PET-MAD-S 1.6 (machine-learned potential) predicts that B5N2Sb3 (No. 44) has a formation energy of 0.5 eV per atom. r²SCAN predicts that VInC2 (No. 156) (P3m1 atomic arrangement with 10% mixed pairs) (remark: doubtful: it includes the strain energy of another functional's geometry) has a formation energy of 0.6 eV per atom.